The reaction CH3* + H* → CH4(g) (recombinative desorption) at the two atoms of one dimer (Si-CH3 and Si-H) on H/Si(001)-(2×1), H-covered everywhere but the reaction site (2.36 nm² cell) was studied in transition-state theory on RPBE//r²SCAN+rVV10 (remark: r2SCAN+rVV10 missed its lab check on barriers), where its log10 of the rate coefficient for crossing the barrier, in s⁻¹, at 400 °C equals -6.9, its log10 of the rate coefficient for crossing the barrier, in s⁻¹, at 600 °C equals -2.2, its log10 of the rate coefficient for crossing the barrier, in s⁻¹, at 800 °C equals 0.8 and its log10 of the rate coefficient for crossing the barrier, in s⁻¹, at 1000 °C equals 2.8.
Within scalar-relativistic r²SCAN, the Cl + Fe system (two neutral atoms in free space) (lowest electronic state found, relative to the separate atoms) (remark: not checked against measurements) is found to have an energy relative to the separated atoms at R = 1.8 Å of -2.957 eV.